DFT results

We ran MACE-MPA-0 (machine-learned potential) on Mn2FeIr2CoGa2 (space group #115) and found that its compression modulus is 187 GPa.

We ran PET-MAD-S 1.6 (machine-learned potential) on IrCuS4 (space group #10) and found that its compression modulus is 64 GPa.

When Ti2FeCu9 (space group #123) is calculated with PET-OMat-S (machine-learned potential), the compression modulus is 137 GPa.

We ran MACE-MPA-0 (machine-learned potential) on In2PbMgCl6 (space group R-3) and found that its compression modulus is 22 GPa.

We ran r²SCAN on ThSeF2 (space group Pmmn) and found that its compression modulus is 114 GPa.

We ran rigid-ion Morse (force field) on Sc2SiO5 (scandium monosilicate) (space group #62) and found that its compression modulus is 152 GPa.

When SrMg3PbN4 (space group #2) (P1 order with 27% unlike pairs) is calculated with PET-MAD-S 1.6+D3(BJ) (machine-learned potential), the compression modulus is 94 GPa.

We ran GGA-PBEsol on TaRh2 (space group #71) (on the lattice of TaPd2) and found that its compression modulus is 230 GPa.